compound  space group  method  heat of formation [eV/atom]
MgSbSe₃  R-3  PET-OMAD-S+D3(BJ) (machine-learned potential)  -0.44